{"compound": "Hf5W", "space_group": "P4/mmm", "method": "DFT (PBEsol)", "C33 [GPa]": 139.3, "C44 [GPa]": 63.34, "ħω_p (directional average) [eV]": 5.000, "intraband plasma frequency ωp (E ∥ ab) [eV]": 5.671, "intraband plasma energy for polarisation parallel to the c axis [eV]": 3.265, "⟨ρλ⟩ (orientational average) [10⁻¹⁶ Ω m²]": 7.692}
{"compound": "Ba2SrS3", "space_group": "P-3m1", "method": "DFT (PBEsol)", "C33 [GPa]": 76.85, "C44 [GPa]": 37.43, "VRH Poisson's ratio": 0.257, "longitudinal sound velocity vl (polycrystalline) [km/s]": 4.514, "isotropic aggregate VS [km/s]": 2.583, "Debye temperature from elastic constants [K]": 274.7}